Simulation summary

Al$_5$Mn (0001) surface [P-62m] / DFT-r2SCAN / γ$_{surf}$: 1.04 J/m^2